compound  space group  system  method  mean atomic volume [Å^3/atom]
VWC₂  Pmm2  under biaxial strain of +2% in the (001) plane  optB88-vdW  10.3
Pt₄MgLi  P-6  -  MACE-MPA-0 (machine-learned potential)  15.2